First-principles data

r2SCAN+rVV10 predicts that hexagonal ZnO (0001)A on rhombohedral NaErS2 (0001) has a work of separation of 1.27 J/m², a shortest distance across of 2.18 Å and an interface dipole of 2.74 eV.
r2SCAN with HSE06 band edges gives Er on GaP (110) (remark: this method failed a lab check: a barrier's change between two contacts on one III–V crystal; this method failed a lab check: a barrier's change between two nitrides or other such compounds on Si or Ge; 4f levels left out) an electron barrier of 1.00 eV and a hole barrier of 1.23 eV.
As measured, the interface of Ge with AlAs has a valence band offset of 0.95 eV (in size, amorphous Ge deposited on AlAs(110), photoemission). HSE06 with spin–orbit coupling gives the AlAs/Ge interface on GaAs(110) a hole barrier from the first layer into the second of -1.26 eV, a calculated first layer's gap of 1.97 eV and a calculated second layer's gap of 0.711 eV.
r2SCAN+rVV10 gives cubic BaO (100) on orthorhombic Ca2Ge (001) a work of separation of 0.889 J/m², a shortest distance across of 2.21 Å and an interface dipole of -1.83 eV.